Computed values

MoS2, sheet, on the lattice of TaS2 | DFT (PBE) | work function 5.3 eV
ReSeS, nanosheet | DFT (PBEsol) (remark: doubtful) | work function 4.2 eV
FeI2, nanosheet, +0.5% biaxial strain in its plane | DFT (PBE) (remark: not the ground state) | work function 4.9 eV
NbMoSe4, sheet | r2SCAN meta-GGA | work function 5.7 eV
SbVN2Cl2, nanosheet | DFT (PBE) | work function 5.6 eV
NbSe2, nanosheet | DFT (PBEsol) | work function 5.6 eV
CeTe3, nanosheet | DFT (PBE) | work function 4.6 eV
Ta3Se4S2, nanosheet, on the lattice of Pt3Se4S2 | DFT (PBEsol) | work function 5.3 eV